First-principles data

[DFT-r2SCAN] YPt3P [I4mm] (remark: metallic, and in good metals electrons carry most of the heat): electronic thermal conductivity by Wiedemann Franz at 300 K = 31 W/(m K), bulk over shear modulus = 2.78, longitudinal sound speed = 4.49 km/s, transverse sound speed = 2.21 km/s, mean sound speed = 2.48 km/s, Debye temperature = 286 K, minimum lattice thermal conductivity = 0.74 W/(m K)
[r²SCAN+rVV10] orthorhombic Ba₃NbAs₃O [Pnma]: electron effective mass = 1.20 m_e
[r²SCAN+U] monoclinic InV(PO₄)₂ [C2/m]: quadrupole coupling size (V) = 10.4 MHz, highest NQR line (V) = 2.20 MHz, field gradient Vzz (P) = -1.39 ×10²¹ V/m², field gradient's asymmetry (P) = 0.64
[DFT-r2SCAN] trigonal KCa₇Si₃O₁₂F₃ [P31c]: gap slope with pressure = 58.3 meV/GPa, theoretical gap slope with log volume = -5.37 eV, theoretical least direct gap slope with log volume = -5.81 eV, hydrostatic bulk modulus = 92.1 GPa